r2SCAN+rVV10 gives orthorhombic HfGeTe4 in Pmn2_1, #31 (temperature: 300) a proportion of heat-carrying phonon scattering due to four-phonon interactions in an r2SCAN BTE calculation at 300 K of 4.9 % and a mean free path above which phonons carry half of the heat at 300 K (Boltzmann transport, r²SCAN) of 38.1 nm.
DFT-r2SCAN predicts that tetragonal AgCu2Cd2V3O12 in I4_1/a, #88 (temperature: 300) has a proportion of heat-carrying phonon scattering due to four-phonon interactions in an r2SCAN BTE calculation at 300 K of 13.7 % and a mean free path above which phonons carry half of the heat at 300 K (Boltzmann transport, r²SCAN) of 4.0 nm.
DFT-r2SCAN predicts that SrTeO3 in Pbca (temperature: 300) has a proportion of heat-carrying phonon scattering due to four-phonon interactions in an r2SCAN BTE calculation at 300 K of 8.0 % and a mean free path above which phonons carry half of the heat at 300 K (Boltzmann transport, r²SCAN) of 31.4 nm.
DFT-r2SCAN gives VW6O12 in R3 (temperature: 300, grain: 50) a proportion of heat-carrying phonon scattering due to four-phonon interactions in an r2SCAN BTE calculation at 300 K of 1.9 % and a mean free path above which phonons carry half of the heat at 300 K (Boltzmann transport, r²SCAN) of 170.2 nm.